Computed values

Task: estimate the HSE06 on r2SCAN geometries result for a Ga atom (bonded to 4 O; 3.77 Å from the defect) at interstitial H (charge -1; as a hydroxyl; nearest metals Zn at 2.5 Å, In at 2.7 Å, Ga at 2.8 Å, In at 2.8 Å and In at 3.0 Å) in amorphous mixed oxide of indium, gallium and zinc in the atomic proportions 1:3:2 (remark: such values missed their lab check; a learned potential made the glass; metals trap two of the electrons, and in HSE06 such forms are almost never as stable as charge +1; includes a lasting rearrangement of the glass).
Answer: quadrupole coupling C_Q of ⁷¹Ga -24.0 MHz

Task: estimate the HSE06 on r2SCAN geometries result for a Ga atom (bonded to 4 O; 2.46 Å from the defect) at interstitial H (charge +1; as a hydroxyl; nearest metals Zn at 2.3 Å, Zn at 2.4 Å, Ga at 2.5 Å, Zn at 2.5 Å and Zn at 2.6 Å) in amorphous gallium zinc oxide with an atomic Ga:Zn ratio of 1:2 (remark: such values missed their lab check; a learned potential made the glass).
Answer: quadrupole coupling C_Q of ⁷¹Ga -11.6 MHz

Q: What does DFT-r2SCAN give for a Ga atom (neighbours O at 1.84, 1.85, 1.88 and 1.90 Å; nearest metal Zn at 2.89 Å; 3.3 Å from the defect) at an O vacancy (charge +2; the missing O was bonded to 2 In, 1 Ga and 1 Zn; nearest metals Zn at 1.9 Å, Ga at 2.0 Å, In at 2.4 Å, In at 2.6 Å and Ga at 3.3 Å) in amorphous mixed oxide of indium, gallium and zinc in the atomic proportions 2:1:2 (remark: such values missed their lab check; a learned potential made the glass)?
A: The quadrupole coupling C_Q of ⁷¹Ga is 18.2 MHz and the field-gradient asymmetry η is 0.55.

Task: estimate the r2SCAN with semicore states result for a Ga atom (bonded to 5 O at 1.88 to 2.00 Å) in amorphous InGaZnO4 (defect-free quenched configuration #6) (remark: such values missed their lab check; a learned potential made the glass).
Answer: quadrupole coupling C_Q of ⁷¹Ga 18.4 MHz

Q: What does r2SCAN with semicore states give for a Ga atom (bonded to 5 O at 1.83 to 2.15 Å) (the higher in coupling of 2 such) in amorphous Ga2O3 (defect-free quenched configuration #2) (remark: such values missed their lab check; a learned potential made the glass; the sign means little, as η is near 1)?
A: The quadrupole coupling C_Q of ⁷¹Ga is 12.8 MHz.

Q: What does DFT-r2SCAN give for a Ga atom (bonded to 4 O at 1.82 to 1.92 Å) in amorphous mixed oxide of indium, gallium and zinc in the atomic proportions 1:1:4 (defect-free quenched configuration #3) (remark: such values missed their lab check; a learned potential made the glass)?
A: The quadrupole coupling C_Q of ⁷¹Ga is -16.4 MHz and the field-gradient asymmetry η is 0.67.

Q: What does HSE06 on r2SCAN geometries give for a Ga atom (neighbours O at 1.85, 1.89, 1.92, 2.06 and 2.30 Å; nearest metal Zn at 3.05 Å; 2.83 Å from the defect) at interstitial H (charge +1; as a hydroxyl; nearest metals Zn at 2.5 Å, In at 2.7 Å, Ga at 2.8 Å, Ga at 3.0 Å and In at 3.1 Å) in amorphous In-Ga-Zn oxide (In:Ga:Zn = 3:1:2) (remark: such values missed their lab check; a learned potential made the glass; the structure isn't a minimum in HSE06)?
A: The quadrupole coupling C_Q of ⁷¹Ga is -27.6 MHz and the field-gradient asymmetry η is 0.64.

Task: estimate the LAK on r2SCAN geometries result for a Ga atom (bonded to 5 O at 1.89 to 2.01 Å) in amorphous mixed oxide of indium, gallium and zinc in the atomic proportions 1:4:1 (defect-free quenched configuration #2) (remark: such values missed their lab check; a learned potential made the glass).
Answer: quadrupole coupling C_Q of ⁷¹Ga -18.0 MHz

Task: estimate the LAK on r2SCAN geometries result for a Ga atom (bonded to 4 O; 2.61 Å from the defect) at an O vacancy (charge 0; the missing O was bonded to 2 In and 1 Ga; nearest metals In at 1.8 Å, In at 2.3 Å, Ga at 2.6 Å, Ga at 3.0 Å and Ga at 3.3 Å) in amorphous mixed oxide of indium, gallium and zinc in the atomic proportions 3:2:1 (remark: such values missed their lab check; a learned potential made the glass; it may ionize in a larger cell).
Answer: quadrupole coupling C_Q of ⁷¹Ga 23.9 MHz

Q: What does HSE06 on r2SCAN geometries give for a Ga atom (bonded to 4 O; 3.68 Å from the defect) at interstitial H (charge -1; as a hydroxyl; nearest metals Zn at 2.5 Å, In at 2.8 Å, In at 2.8 Å, Ga at 3.0 Å and Ga at 3.1 Å) in amorphous mixed oxide of indium, gallium and zinc in the atomic proportions 4:1:1 (remark: such values missed their lab check; a learned potential made the glass; it may ionize in a larger cell; metals trap two of the electrons, and in HSE06 such forms are almost never as stable as charge +1)?
A: The quadrupole coupling C_Q of ⁷¹Ga is 23.5 MHz.

Task: estimate the LAK on r2SCAN geometries result for a Ga atom (bonded to 4 O; 3.79 Å from the defect) at an O vacancy holding one H (charge +1; as H on metal; the missing O was bonded to 2 Ga and 2 Zn; nearest metals Ga at 1.8 Å, Zn at 2.0 Å, Ga at 2.5 Å, Zn at 2.7 Å and Zn at 2.9 Å) in amorphous Ga-Zn oxide (Ga:Zn = 1:1) (remark: such values missed their lab check; a learned potential made the glass; the sign means little, as η is near 1).
Answer: quadrupole coupling C_Q of ⁷¹Ga 11.2 MHz

Q: What does LAK on r2SCAN geometries give for a Ga atom (neighbours O at 1.85, 1.88 and 1.93 Å; H at 1.64 Å; nearest metal Ga at 3.06 Å; 1.64 Å from the defect) at an O vacancy holding one H (charge +1; as H on metal; the missing O was bonded to 2 Ga and 1 Zn; nearest metals Ga at 1.9 Å, Ga at 2.0 Å, Ga at 3.2 Å, Ga at 3.3 Å and Zn at 3.5 Å) in amorphous gallium zinc oxide with an atomic Ga:Zn ratio of 5:1 (remark: such values missed their lab check; a learned potential made the glass)?
A: The quadrupole coupling C_Q of ⁷¹Ga is 18.2 MHz and the field-gradient asymmetry η is 0.35.